{"formula": "SnF2Br2", "sg": "Cmmm, #65", "case": "+1.2% isotropic strain within the (010) plane", "xc": "rVV10", "conduction-band effective mass [m_0]": 0.33}
{"formula": "InS", "case": "2D form", "xc": "GGA-PBEsol", "conduction-band effective mass [m_0]": 0.24}
{"formula": "GeSi3O8", "sg": "Immm", "xc": "r2SCAN+rVV10", "conduction-band effective mass [m_0]": 0.42}
{"formula": "Li2BiNbO6", "sg": "Amm2", "xc": "revPBE", "remark": "doubtful", "conduction-band effective mass [m_0]": 0.68}
{"formula": "SnGe3Si2N8", "sg": "Pm, #6", "case": "uniaxially strained by -0.5% along [100]", "xc": "GGA-PBEsol", "conduction-band effective mass [m_0]": 0.31}
{"formula": "Bi4PO4I", "sg": "C2/m", "case": "+1.5% biaxial strain in the (001) plane", "xc": "GGA-PBEsol", "remark": "doubtful: the gap is so narrow that the bands may be inverted", "conduction-band effective mass [m_0]": 0.13}
{"formula": "GaSc7N8", "sg": "P2/m, #10", "xc": "GGA-PBE", "remark": "doubtful: the gap is so narrow that the bands may be inverted", "conduction-band effective mass [m_0]": 0.22}
{"formula": "Al3GaIn2N6", "sg": "Cm, #8", "case": "+1.5% isotropic strain within the (001) plane", "xc": "GGA-PBE", "conduction-band effective mass [m_0]": 0.17}
{"formula": "GaSc2Y2N5", "sg": "C2/m, #12", "xc": "SCAN", "conduction-band effective mass [m_0]": 0.34}
{"formula": "In2Ga2AlN5", "sg": "C222", "xc": "PBE+D3", "conduction-band effective mass [m_0]": 0.11}
{"formula": "Zn2SSe", "sg": "P3m1, #156", "case": "+3% isotropic strain within the (0001) plane", "xc": "GGA-PBEsol", "conduction-band effective mass [m_0]": 0.12}
{"formula": "GeTeO4", "sg": "Cmmm, #65", "case": "at 5 GPa", "xc": "GGA-PBEsol", "conduction-band effective mass [m_0]": 0.80}